Calculations on CH<sub>2</sub>C(C)O on Ru(10-15) with rev-vdW-DF2 yield a minimum bond length from adsorbed-species carbon to surface ruthenium of 2.03 angstrom, a minimum bond length from adsorbed-species oxygen to surface ruthenium of 1.99 angstrom, a longest carbon-carbon bond length in the adsorbate of 1.47 angstrom, a longest intra-adsorbate C-H bond length of 1.10 angstrom and a d_C–O of the adsorbed species of 1.34 angstrom.